DFT results

When Nb at the Hf position complexed with an O vacancy defect in monoclinic HfO2 (space group No. 14) (charge -3, spin 1, on the O site with 3 Hf at a mean 2.08 Å, about C1 symmetry, nucleus: O with 2 Hf at 1.99 to 2.06 Å and 1 Nb at 2.10 Å, 2.1 Å from the atom with the most spin) is calculated with PBEsol on HSE06 geometries (remark: the ground state is unsure), the isotropic ¹⁷O hyperfine coupling a is 3.44 MHz, the axial ¹⁷O hyperfine coupling b (A∥ = a + 2b) is 1.37 MHz, the quadrupole coupling eQVzz/h of ¹⁷O is -1.09 MHz and the net spin on the atom (in its Voronoi cell) is 0.084 electrons.
When As at the O position in baddeleyite (ZrO2) (on the O site with 3 Zr neighbours at a mean 2.09 Å, net spin 0 μB at charge +3 and 1 μB at charge +2, in a metastable form at charge +3) is calculated with HSE06 (remark: it has rearranged away from the named sites; one charge is never the lowest (negative U); such values missed their lab check), the emission width at 0 K (electron capture at charge +3) is 0.43 eV.
When an O atom (bonded to 3 Ga; 3.42 Å from the defect) at an O vacancy (charge +2; the missing O was bonded to 3 Ga; nearest metals Ga at 1.9 Å, Ga at 2.2 Å, Ga at 2.9 Å, Ga at 3.0 Å and Ga at 3.2 Å) in amorphous-phase Ga2O3 is calculated with r2SCAN (remark: not checked against measurements; a learned potential made the glass; includes a lasting rearrangement of the glass; without the cell's charged background, about 0.2 eV higher per unit of positive charge; with the core hole its sign may differ), the initial-state O 1s binding-energy shift (relative to its element's mean in the defect-free film) is 0.44 eV and the initial-state O 1s binding-energy shift (relative to the same atom without the defect) is 0.03 eV.
We ran DD-PBE0 on HSE06 geometries on Ga at the Si position complexed with S at the O position in alpha-quartz SiO2 (space group No. 154) (charge 0, spin 1/2, about C1 symmetry, nucleus: O with 2 Si at 1.62 Å, 3.08 Å from the atom with the most spin) and found that its isotropic ¹⁷O hyperfine coupling a is -12.2 MHz, its axial ¹⁷O hyperfine coupling b (A∥ = a + 2b) is -3.09 MHz, its quadrupole coupling eQVzz/h of ¹⁷O is -5.50 MHz and its net spin on the atom (in its Voronoi cell) is 0.023 electrons.
We ran PBE0-D3(BJ) on r2SCAN+rVV10 geometries on the reaction La-O + CH3OH → La-OCH3 + H-O of one molecule with one La-O bond in amorphous LaAlO3 (at one 2.33 Å bond picked as typical, with the attacked La bonded to 7 O, and the leaving O to 1 Al and 2 La at angles of 98° and 131° to the bond) (remark: barely checked against measurements; a learned potential made the glass; other bonds change too; probably about 0.2 eV too low, to judge by coupled cluster on molecules; the search is unsure in glasses with a metal; the attacked bond doesn't fully break; a higher saddle may lie on the way) and found that its activation barrier (from the molecule's lowest state beside the bond) is 0.98 eV.
We ran r2SCAN+rVV10 on the reaction AsH3(g) → AsH2* + H* (dissociative adsorption; AsH2 goes to the Al atom and H to the Sb atom) at two bonded surface atoms (bare Al and bare Sb) on unpassivated clean AlSb(110) surface (1.61 nm² cell) and found that its length of the new As-Al bond in the product is 2.45 Å and its length of the new H-Sb bond in the product is 1.79 Å.
When the reaction Ni(Me-amd)2(g) + 4 H2O2(g) → Ni(s) + 4 CO2(g) + 4 HCN(g) + 11 H2(g) (Me-amd: N,N'-dimethylacetamidinate) is calculated with ωB97M-V with measured sublimation enthalpies (remark: this method missed its lab check), the reaction enthalpy at 298 K is -6.10 eV.
When Ti in place of one Ni atom 4.3 Å below the Al-terminated NiAl(100) surface is calculated with r2SCAN+rVV10 on rescaled rev-vdW-DF2 geometries (remark: the same calculation in rev-vdW-DF2 missed its lab check on pure metals; the clean slab may be magnetic), the substitution energy (Ti taken from solid Ti, Ni returned to ferromagnetic solid Ni) is 2.12 eV.
We ran r2SCAN on HSE06 geometries on O at the As position complexed with interstitial H in GaAs (charge +1, spin 1/2, about Cs symmetry, nucleus: As with 4 Ga at 2.43 to 2.45 Å, 2.43 Å from the atom with the most spin, mean of 2 alike) (remark: this charge is never the stable one; the isotropic part lacks core polarization; in a test radical the isotropic part was over 25% off the all-electron value) and found that its isotropic ⁷⁵As hyperfine coupling a is 50.2 MHz and its axial ⁷⁵As hyperfine coupling b (A∥ = a + 2b) is 17.3 MHz.
We ran HSE06 ΔSCF on r2SCAN+rVV10 geometries on a Cl atom (bonded to Hf; one of 4 alike) of intact adsorbed HfCl4 on Ge(100)-(2×1) with the dangling bond of every dimer atom saturated by one H (coverage 0.78 per nm²) (remark: not checked against measurements) and found that its core-level Cl 2p3/2 binding-energy shift (relative to Cl bonded to Hf in gaseous HfCl4) is -1.86 eV.
When B on Ge's site next to interstitial O in zinc-blende SiGe (space group F-43m) (an ordered alloy, charge -1, Cs symmetry) is calculated with PBEsol at r2SCAN's lattice, the bond length B-O (at the defect, 64-site cell, one k-point) is 1.404 Å.
We ran LAK on r2SCAN geometries on an O atom (bonded to 3 Ga at 1.86 to 1.94 Å) (the lower in coupling of 2 such) in amorphous In-Ga oxide (In:Ga = 1:5) (defect-free, quenched sample 7) (remark: such values missed their lab check; a learned potential made the glass) and found that its quadrupole coupling C_Q of ¹⁷O is 4.95 MHz.